Computed values

When V2MgO6 (C2/c) is calculated with r2SCAN+U, the average surface energy γ_avg of the Wulff particle is 0.45 J m⁻², the relative area of the most exposed facet family in the Wulff construction is 68 %, the Wulff shape flatness is 1.15, the particle elongation (Gibbs–Wulff construction) is 1.46, the equilibrium crystal shape (ECS) sphericity Ψ is 0.81 and the 5 nm particle formation energy is -2.493 eV atom⁻¹.
We ran r2SCAN+rVV10 on Li4Au (I4/m) and found that its average surface energy γ_avg of the Wulff particle is 0.64 J m⁻², its relative area of the most exposed facet family in the Wulff construction is 36 %, its Wulff shape flatness is 1, its particle elongation (Gibbs–Wulff construction) is 1.03, its equilibrium crystal shape (ECS) sphericity Ψ is 0.96 and its 5 nm particle formation energy is -0.204 eV atom⁻¹.
When Hf3O8Te (P-3) is calculated with DFT-r2SCAN, the average surface energy γ_avg of the Wulff particle is 0.39 J m⁻², the relative area of the most exposed facet family in the Wulff construction is 70 %, the Wulff shape flatness is 4.55, the particle elongation (Gibbs–Wulff construction) is 1, the equilibrium crystal shape (ECS) sphericity Ψ is 0.61 and the 5 nm particle formation energy is -3.025 eV atom⁻¹.
When W3Ta4As2 (I4/mmm) is calculated with DFT-r2SCAN, the average surface energy γ_avg of the Wulff particle is 0.56 J m⁻², the relative area of the most exposed facet family in the Wulff construction is 83 %, the Wulff shape flatness is 9.68, the particle elongation (Gibbs–Wulff construction) is 1 and the equilibrium crystal shape (ECS) sphericity Ψ is 0.45.